Computed values

Q: What does DFT (PBE) give for orthorhombic Ga₂B₂SbP₃ (Fmm2)?
A: The V/N is 17.6 Å³/atom.